According to PBEsol, HoAuSn in F-43m (+3% biaxial strain in the (001) plane) has a magnetic moment of 1.23 μB per atom.